When fcc rhodium (111) surface beneath a thin melt-quenched layer of Si3N4 (layer atom density 48 per nm², sample mean (N = 2), simulation cell area 100 Å²) is calculated with r²SCAN (remark: not checked against measurements; a learned potential made the layer), the k∥-conserving fraction of electron reflection is 0.31 and the fraction of electrons reflected into a different band is 0.50.
We ran r²SCAN on face-centred cubic copper (110) surface carrying one chlorine adatom per surface cell (108 Å² surface supercell) (remark: not checked against measurements) and found that its k∥-conserving fraction of electron reflection is 0.84 and its fraction of electrons reflected into a different band is 0.00.